DFT results

orthorhombic PdCuSn₂(010) surface (Pnnm) (10.6 Å thin film) was studied in PBE, where its calculated Eg equals 0.0 eV.